Calculations on an inhibitor layer of aniline (bound by aniline → C6H6N* + H*, opening a bond of the surface) on amorphous Si3N4 with 4.3 F and 4.3 NH per nm² (1.16 nm² cell) with rev-vdW-DF2//r2SCAN+rVV10 (remark: r2SCAN+rVV10 missed its lab check on layers' densities and losses; one patch of a glass that a learned potential made; the slab has a lower form; this layer may not form) yield a saturation coverage (until sites run out or further molecules gain over 0.8 eV less than the first) of 3.4 molecules per nm². With rev-vdW-DF2//r2SCAN+rVV10, we obtain for an inhibitor layer of octylphosphonic acid (bound by OctPO3H2 + OH* → PC8H18O3* + H2O) on methyl-functionalized amorphous SiO2 (model of SiOCH) with 2.8 Si-CH3/nm² and 1.4 OH/nm² (in-plane cell area 1.45 nm²) (remark: r2SCAN+rVV10 missed its lab check on layers' densities and losses; another form might fill its gaps; one patch of a glass that a learned potential made; the slab may have a lower form) a saturation coverage (until sites run out or further molecules gain over 0.7 eV less than the first) of 0.7 molecules per nm². With RPBE//r2SCAN+rVV10, we obtain for an inhibitor layer of butylamine (bound by BuNH2 → C4H10N* + ½ H2) on bare W(110) (1.48 nm² cell) (remark: r2SCAN+rVV10 missed its lab check on layers' densities and losses; this form may be reached only by further steps) a saturation coverage (until sites run out or further molecules gain over 1.1 eV less than the first) of 5.4 molecules per nm². With optB88-vdW//r2SCAN+rVV10, we obtain for an inhibitor layer of butylsilane (bound by SiH3(nBu) + H* → SiC4H11* + H2) on amorphous Al2O3 film surface with an areal OH density of 7.2/nm² (in-plane cell area 1.11 nm²) (remark: r2SCAN+rVV10 missed its lab check on layers' densities and losses; one patch of a glass that a learned potential made; sensitive to the site; the slab has a lower form) a saturation coverage (until sites run out or further molecules gain over 0.5 eV less than the first) of 3.6 molecules per nm².